Simulation summary

europium(II) carbonate (EuCO3) in R3m by r2SCAN+U, with Eu²⁺ and U = 5 eV -> lowest empty 4f level in r2SCAN+U 12.8 eV, top of the occupied 4f states (r2SCAN+U) 2.0 eV
MnCuS2 in Pna21, spin-paired calculation by GGA-PBE -> density 4.48 g/cm^3, atomization energy per atom 3.66 eV per atom, density of states at the Fermi level 0.64 per eV per atom
ScLiTe2 in P-3m1, element: Sc by r2SCAN+U (U by linear response) -> r2SCAN bandgap with only the r2SCAN-derived Hubbard U 1.72 eV
Ta3W6As in P4/mmm by r²SCAN -> volume 16.4 Å³ per atom
monoclinic potassium hexabromostannate by HSE -> calculated energy band gap 2.56 eV
PbPtLi2 in Fm-3m by r²SCAN -> formation energy per atom -0.43 eV per atom
LiKS in P-6m2 by GGA-PBE -> formation energy per atom -1.18 eV per atom
CuNi4Ca in P-6m2 by GGA-PBEsol -> largest atomic magnetic moment 0.43 Bohr magnetons, net magnetization 0.21 T, modulus of the electron spin polarization P(E_F) 47 %, min(E_non-FM) − E_FM 10 meV per magnetic atom
Li6NH3 in Pm-3n by GGA-PBE -> calculated energy band gap 2.10 eV
CdYKO3 in Cmcm by r2SCAN+rVV10 -> volume 18.2 Å³ per atom
Rb3Mo2Br9 in P63/mmc by r2SCAN+rVV10 -> calculated energy band gap 2.19 eV
NiHAsO4·H2O in Cmc21 by r2SCAN+U -> density 3.25 g/cm^3, energy relative to competing phases 17 meV atom⁻¹
BeCN2 in I-4m2, compare: structure by GGA-PBEsol -> band gap calculated with the PBEsol functional 3.55 eV
OsCoHf2 in Fm-3m by r²SCAN -> volume 16.6 Å³ per atom
potassium hexafluorotantalate (KTaF6) in Cmme by r²SCAN -> density 4.85 g/cm^3, energy relative to competing phases 7 meV atom⁻¹, atomization energy per atom 5.27 eV per atom
Ag3CsS2 in R-3m by HSEsol -> formation energy per atom -0.47 eV per atom
GaBa2AgO4 in P4/mmm by r2SCAN+rVV10 -> total magnetic moment per atom 0.00 Bohr magnetons per atom
Sn2IrEu in Cmcm by LDA -> density 11.15 g/cm^3, density of states at the Fermi level 0.72 per eV per atom
K2BF5 in P-421m by r²SCAN -> calculated smallest direct gap 6.49 eV
LaZrPN4 in Cmcm by r2SCAN+rVV10 -> calculated smallest direct gap 0.86 eV
UON in Pnma by r²SCAN -> calculated energy band gap 0.23 eV
AuCuPdSc in P4/nmm by r²SCAN -> density 10.66 g/cm^3, atomization energy per atom 4.45 eV per atom, density of states at the Fermi level 0.258 per eV per atom
BaCuO2 in Cmcm by PBE+D3 -> total magnetic moment per atom 0.00 Bohr magnetons per atom
Pt2CaB in P6222 by r²SCAN -> density 11.26 g/cm^3, energy relative to competing phases -9 meV atom⁻¹, atomization energy per atom 5.78 eV per atom, density of states at the Fermi level 0.41 per eV per atom
HgCu2S2 in C2 by r²SCAN -> total magnetic moment per atom 0.00 Bohr magnetons per atom
CrScF5 in C2/c by r²SCAN (remark: the magnetic order is undecided) -> largest atomic magnetic moment 3.02 Bohr magnetons, net magnetization 0.45 T, min(E_non-FM) − E_FM 0.0 meV per magnetic atom
BiKGeS4 in P21/c by DD-RSH-CAM with spin-orbit coupling -> calculated difference between the lowest direct and fundamental band gaps (E_dir − E_g) in DD-RSH-CAM 0.18 eV
Cs2PtF6 in P-3m1 by GGA-PBE -> total magnetic moment per atom 0.00 Bohr magnetons per atom
MnBi2 in I4/mcm by GGA-PBE -> density 10.70 g/cm^3, energy relative to competing phases 193 meV atom⁻¹, atomization energy per atom 2.80 eV per atom, density of states at the Fermi level 0.46 per eV per atom
Fe4YSb2 in P42/mnm by r²SCAN -> density 7.45 g/cm^3, atomization energy per atom 4.17 eV per atom, density of states at the Fermi level 0.543 per eV per atom
Al3RuNi2Th3 in P-62m by r²SCAN -> density 9.34 g/cm^3, energy relative to competing phases 22 meV atom⁻¹, atomization energy per atom 5.52 eV per atom, density of states at the Fermi level 0.63 per eV per atom
Be2CaAs2 in P-3m1 by the RPA on formation and cohesion (on PBEsol's orbitals) (remark: from grey As) -> formation energy from exact exchange plus RPA correlation (EXX+RPA) -0.73 eV per atom